Calculated properties

Compound, Space group, System, Functional, Remark, Result
Ga₅AlN₅As, P3m1, "Vac_As⁰, 48-atom cell", HSE06 hybrid DFT, "doubtful: the moment doesn't fit the electron count, so bands are partly filled on this k-mesh", calculated energy separation between the highest filled and lowest empty states 0.000 eV; net spin magnetic moment per cell 1.5 μB; largest local magnetic moment (spin contribution) 0.234 μB
TiP2O6F2, P-3, "Si substituting for P, 1 in 6", HSE06+D3(BJ), -, calculated energy separation between the highest filled and lowest empty states 0.000 eV
W₃Se₂Te₄, P6̄m2, "Br_Se, 1 in 8", r2SCAN meta-GGA, -, calculated energy separation between the highest filled and lowest empty states 0.000 eV
Ca2CdBi2, Cmc21, "Zn substituting for Cd, 1 in 6", DFT (PBEsol), -, calculated energy separation between the highest filled and lowest empty states 0.000 eV
Hg₂ZnSTe₂, P3m1, "Cu_Hg (next to 4 Te), 1 in 8", HSE06 hybrid DFT, -, calculated energy separation between the highest filled and lowest empty states 0.000 eV
Ga₂SeTe₂, Cc, "As_Se, 1 in 6", PBEsol+D3, -, calculated energy separation between the highest filled and lowest empty states 0.122 eV
HgZn₅S₆, P3m1, "Bi_S (site 5 of 6), 1 in 24", DFT (PBEsol), "doubtful: the moment doesn't fit the electron count, so bands are partly filled on this k-mesh", calculated energy separation between the highest filled and lowest empty states 0.000 eV
ordered Sb₂S₀.₅Te₂.₅, Pm, "Bi_Te (site 5 of 5), 20% Bi", vdW-DF-cx, -, calculated energy separation between the highest filled and lowest empty states 0.000 eV
Sr2PbO4-type cadmium stannate, -, "Se_Cd, 1 in 8", r2SCAN+D3(BJ), "doubtful: the k-points may have missed a band edge, or a crossing of bands", calculated energy separation between the highest filled and lowest empty states 0.038 eV
ordered In₀.₃₇₅Ga₀.₆₂₅Sb, P3m1, "Cd_Ga (site 1 of 5), 1 in 15", HSE06 hybrid DFT, -, calculated energy separation between the highest filled and lowest empty states 0.000 eV
ordered InAs₀.₈₇₅Sb₀.₁₂₅, R3, -, HSE06 hybrid DFT, "doubtful: the k-points may have missed a band edge, or a crossing of bands", calculated energy separation between the highest filled and lowest empty states 0.024 eV
Tl₃TeO₃F₃, R3, "Cd_Tl (next to 3 F and 3 O), 1 in 9", DD-r2SCANH, -, calculated energy separation between the highest filled and lowest empty states 2.283 eV; net spin magnetic moment per cell 1 μB; largest local magnetic moment (spin contribution) 0.312 μB
Sn₃Ge₅Si₆, P1, "Pb_Sn (next to 1 Ge, 1 Si and 2 Sn), 1 in 6", optB86b-vdW, -, calculated energy separation between the highest filled and lowest empty states 0.000 eV
wurtzite-stannite copper zinc germanium sulfide, Pmn2₁, "Ga_Zn, 25% Ga", DFT-LDA, -, calculated energy separation between the highest filled and lowest empty states 0.000 eV
Ti₁₁PbAl₄O₂, P4mm, middle pair, HSE06 hybrid DFT, -, calculated energy separation between the highest filled and lowest empty states 0.000 eV
ordered Sn₀.₂₅Ge₀.₃₇₅Si₀.₃₇₅, Amm2, "Pb_Sn, 1 in 8", r2SCAN meta-GGA, -, calculated energy separation between the highest filled and lowest empty states 0.043 eV
Sc₃Cu, Pnma, -, HSE06 hybrid DFT, -, calculated energy separation between the highest filled and lowest empty states 0.000 eV
ordered InP₀.₇₅As₀.₂₅, Pm, -, DFT-LDA, -, calculated energy separation between the highest filled and lowest empty states 0.088 eV
Zn₇S₆Te, P1, "P_S (site 5 of 6), 1 in 12", HSE06 hybrid DFT, -, calculated energy separation between the highest filled and lowest empty states 0.000 eV
Ga2AlAsSb2, Pm, "Sn substituting for Ga (site 3 of 4), 1 in 8", OFR2, -, calculated energy separation between the highest filled and lowest empty states 0.000 eV
In₆P₃AsSb₂, Pm, -, DFT (PBEsol), -, calculated energy separation between the highest filled and lowest empty states 0.000 eV
Ga₆Te₃Se₂S, Cm, "S_Se⁰ (site 1 of 2), 36-atom cell", rVV10, -, calculated energy separation between the highest filled and lowest empty states 0.190 eV
LiLuNiGe, F-43m, "Mg substituting for Li, 1 in 8", DFT-LDA, -, calculated energy separation between the highest filled and lowest empty states 0.000 eV
ordered In₀.₈₇₅Ga₀.₁₂₅P, Fmm2, "Vac_P⁰ (site 4 of 4), 32-atom cell", SOGGA11, -, calculated energy separation between the highest filled and lowest empty states 0.000 eV
stannite Cu₂ZnSiTe₄, -, "As_Zn, 1 in 4", r2SCAN+rVV10, -, calculated energy separation between the highest filled and lowest empty states 0.000 eV
Rb2NaMnO4, P21/m, -, DFT (PBEsol), -, calculated energy separation between the highest filled and lowest empty states 1.226 eV
LiBa₂GaS₄, P2₁/m, "As_S (site 1 of 3), 1 in 16", r2SCAN meta-GGA, -, calculated energy separation between the highest filled and lowest empty states 0.743 eV
ZnIn2Se4, -, "Cu substituting for Zn in a sheet, 1 in 4", r2SCAN+D3(BJ), "doubtful: the moment doesn't fit the electron count, so bands are partly filled on this k-mesh", calculated energy separation between the highest filled and lowest empty states 0.000 eV
Cd5ZnTe6, I222, -, DFT-LDA, -, calculated energy separation between the highest filled and lowest empty states 0.000 eV
TiGa₁₃Al₂As₁₆, R3, -, DFT (PBEsol), -, calculated energy separation between the highest filled and lowest empty states 0.000 eV
ordered Cd₀.₇₅Hg₀.₂₅S₀.₇₅Te₀.₂₅, Pmm2, "Cl_S (site 2 of 3), 16.7% Cl", DFT (PBEsol), -, calculated energy separation between the highest filled and lowest empty states 0.000 eV
Ru₃Te₈, R3̄, -, optB88-vdW, -, calculated energy separation between the highest filled and lowest empty states 0.000 eV